Simulation summary

formula	space group	method	remark	result
RbClO$_{3}$	R3m	r2SCAN	-	largest longitudinal piezoelectric stress constant 0.38 C/m2; max. longitudinal piezo coefficient d 23.1 pC/N; maximum piezoelectric strain constant in shear 21.4 pC/N; abs(d$_{h}$) 14.0 pC/N; maximum longitudinal piezoelectric voltage coefficient 424 mV m/N; maximum thickness-mode electromechanical coupling coefficient k_t² 12.1 %
MgAl2Se4	I-42m	r²SCAN+rVV10 and r²SCAN	signs depend on the cell's orientation	d14 coefficient -6.9 pC/N; d36 coefficient -3.9 pC/N